Simulation summary

Task: estimate the DFT-LDA result for Ir1 K2 O4(001) [C2/m, No. 12] (5.8 Å thick) (remark: doubtful: it includes the strain energy of another functional's geometry).
Answer: surface energy per unit area 0.52 J m⁻²

Task: estimate the r²SCAN result for Al3 Cu4 Ir3(100) [P2/m, No. 10] (11.3 Å thick).
Answer: surface energy per unit area 1.92 J m⁻²

Q: What does PET-OMat-S (machine-learned potential) give for Ni4 Pt3(11-20) [R3m, No. 160] (5.3 Å thick)?
A: The surface energy per unit area is 2.18 J m⁻².

Q: What does HISS give for Nb1 Rh5(100) [Cmmm, No. 65] (7.7 Å thick) (remark: doubtful: it includes the strain energy of another functional's geometry)?
A: The surface energy per unit area is 3.01 J m⁻².

Q: What does GGA-PBEsol give for the (100) surface of YFeB [P4/nmm] (7.0 Å film)?
A: The surface energy per unit area is 2.13 J m⁻².

Q: What does GGA-PBEsol give for the (10-10) surface of KYTe2 [R-3m] (5.1 Å film)?
A: The surface energy per unit area is 0.59 J m⁻².

Task: estimate the optB88-vdW result for the (100) surface of TiTaCu [P4/nmm] (4.8 Å film) (remark: doubtful: it includes the strain energy of another functional's geometry).
Answer: surface energy per unit area 2.26 J m⁻²

Task: estimate the r²SCAN result for P1 Rh3 Y1(100) [I4mm, No. 107] (7.9 Å thick).
Answer: surface energy per unit area 1.79 J m⁻²

Task: estimate the GGA-PBEsol result for the (100) surface of CaRh2GaGe [I4mm] (10.4 Å film).
Answer: surface energy per unit area 1.64 J m⁻²

Q: What does r²SCAN give for Ba1 Sc1 Si1(101) [P4/nmm, No. 129] (8.0 Å thick)?
A: The surface energy per unit area is 0.90 J m⁻².

Task: estimate the GGA-PBEsol result for Al8 Fe1 Rh2(001) [Immm, No. 71] (16.0 Å thick) (remark: not the ground state).
Answer: surface energy per unit area 1.81 J m⁻²

Q: What does r²SCAN give for In2 Mg1 Rh3(110) [P4/mmm, No. 123] (9.0 Å thick)?
A: The surface energy per unit area is 1.54 J m⁻².